{"compound": "amorphous Zr2Si (a-Zr2Si)", "system": "melt-quenched", "method": "PBEsol", "remark": "a learned potential made the glass", "typical nearest-neighbour Si–Si separation [Å]": 2.72, "typical distance from Si to its nearest Zr neighbor [Å]": 2.66, "typical nearest-neighbour Zr–Zr separation [Å]": 2.98}
{"compound": "Pd2Si", "space_group": "P-62m", "system": "Si randomly substituted for Pd, 5.8 per 100 lattice sites, or 9% of the Pd sites", "method": "PBEsol", "remark": "many defects may have changed form on relaxing; a cell changed shape, which a film might not allow", "typical Si–Si nearest-neighbor distance [Å]": 2.74, "typical nearest-neighbor distance from Si to Pd [Å]": 2.41, "typical Pd–Pd nearest-neighbor distance [Å]": 2.79}
{"compound": "NW2", "space_group": "I41/amd", "system": "Si randomly substituted for W, 6.2 per 100 lattice sites, or 9% of the W sites", "method": "PBEsol", "remark": "many defects may have changed form on relaxing", "typical Si–Si nearest-neighbor distance [Å]": 3.15, "typical nearest-neighbor distance from Si to N [Å]": 1.86, "typical nearest-neighbor distance from Si to W [Å]": 2.49, "typical N–N nearest-neighbor distance [Å]": 2.76, "typical nearest-neighbor distance from N to W [Å]": 2.09, "typical W–W nearest-neighbor distance [Å]": 2.72}
{"compound": "SiTi", "space_group": "Pnma", "system": "Si lattice sites left vacant at random, 6.2 per 100 lattice sites, or 12% of the Si sites", "method": "PBEsol", "typical Si–Si nearest-neighbor distance [Å]": 2.37, "typical nearest-neighbor distance from Si to Ti [Å]": 2.53, "typical Ti–Ti nearest-neighbor distance [Å]": 3.12}
{"compound": "Ta", "space_group": "Im-3m", "system": "Si randomly substituted for Ta, 3.0 per 100 lattice sites", "method": "PBEsol", "typical Si–Si nearest-neighbor distance [Å]": 4.75, "typical nearest-neighbor distance from Si to Ta [Å]": 2.77, "typical Ta–Ta nearest-neighbor distance [Å]": 2.81}
{"compound": "Rh2Si", "space_group": "Pnma", "system": "randomly placed Si vacancies, 6.2 per 100 lattice sites, or 19% of the Si sites", "method": "PBEsol", "remark": "the perfect host distorts too", "typical Si–Si nearest-neighbor distance [Å]": 3.31, "typical nearest-neighbor distance from Si to Rh [Å]": 2.39, "typical Rh–Rh nearest-neighbor distance [Å]": 2.69}
{"compound": "CoSi", "space_group": "P213", "system": "Co randomly substituted for Si, 6.2 per 100 lattice sites, or 12% of the Si sites, begun with parallel moments", "method": "PBEsol", "typical Si–Si nearest-neighbor distance [Å]": 2.68, "typical nearest-neighbor distance from Si to Co [Å]": 2.28, "typical Co–Co nearest-neighbor distance [Å]": 2.43}
{"compound": "Al", "space_group": "Fm-3m", "system": "randomly placed Si atoms on Al sites, 5.8 per 100 lattice sites", "method": "PBEsol", "typical Si–Si nearest-neighbor distance [Å]": 3.63, "typical nearest-neighbor distance from Si to Al [Å]": 2.78, "typical Al–Al nearest-neighbor distance [Å]": 2.81}
{"compound": "Mo3Si", "space_group": "Pm-3n", "system": "anti-site disordering, long-range order parameter 0.89, where 1 is ordered and 0 random", "method": "PBEsol", "typical Si–Si nearest-neighbor distance [Å]": 4.18, "typical nearest-neighbor distance from Si to Mo [Å]": 2.69, "typical Mo–Mo nearest-neighbor distance [Å]": 2.42}
{"compound": "amorphous Mo48Si12C40 (a-Mo48Si12C40)", "system": "melt-quenched", "method": "PBEsol", "remark": "some light atoms bonded to each other; a learned potential made the glass", "typical nearest-neighbour Si–Si separation [Å]": 2.60, "typical distance from Si to its nearest C neighbor [Å]": 2.05, "typical distance from Si to its nearest Mo neighbor [Å]": 2.49, "typical nearest-neighbour C–C separation [Å]": 2.62, "typical distance from C to its nearest Mo neighbor [Å]": 2.08, "typical nearest-neighbour Mo–Mo separation [Å]": 2.77}